1. monoclinic PtNb$_{2}$S$_{4}$Se$_{2}$ (No. 12), free-standing 2D crystal, thickness 1 layer: r2SCAN+D3(BJ) cleaving energy 0.45 J/m²
2. orthorhombic SiTe (No. 36), free-standing 2D crystal, 2 monolayers: optPBE-vdW cleaving energy 0.32 J/m²
3. trigonal PoBiBr (No. 156), free-standing 2D crystal, 3 monolayers: rVV10 cleaving energy 0.59 J/m²
4. trigonal GeP (No. 164), free-standing 2D crystal, thickness 1 layer: r2SCAN+D3(BJ) cleaving energy 0.29 J/m²